Simulation summary

With ωB97X-D3(BJ), we obtain for the gas-phase reaction TaBr₄I + HI → TaBr₃I₂ + HBr a length of the first reactant's tantalum–bromine bond undergoing reaction of 2.46 Å, a Mayer bond order of the reacting Ta-Br bond in the first reactant of 1.15, an atomic charge of Ta in the first reactant from Hirshfeld population analysis of 0.45 e, a H–I bond length (reacting bond, second reactant) of 1.61 Å and a Mayer bond order (MBO) of the reactive H–I bond in the second reactant of 0.99.
With ωB97X-D3(BJ), we obtain for gas-phase ligand exchange between TaH₂Br₃ and SiH₄ to form TaH₃Br₂ and SiH₃Br a length of the first reactant's tantalum–bromine bond undergoing reaction of 2.41 Å, a Mayer bond order of the reacting Ta-Br bond in the first reactant of 1.18, an atomic charge of Ta in the first reactant from Hirshfeld population analysis of 0.48 e, a Si–H bond length (reacting bond, second reactant) of 1.48 Å, a Mayer bond order (MBO) of the reactive Si–H bond in the second reactant of 0.96 and a Hirshfeld partial charge on the Si atom of the second reactant of 0.29 e.